Calculated properties

- RbNaCa2P2 (P4mm): GGA-PBEsol lowest optical phonon at the zone centre (negative if imaginary) 23.20 cm⁻¹
- SrCaCl₄ (P4/mmm), 1/1 SL: PET-MAD-S 1.6 (machine-learned potential) shear modulus (Hill average) 13.33 GPa, Young's modulus (Hill average) 36.17 GPa, Poisson's ratio (Hill average) 0.357, longitudinal speed of sound in a polycrystal 4.633 km/s, transverse speed of sound in a polycrystal 2.186 km/s, elastic Debye temperature 244.9 K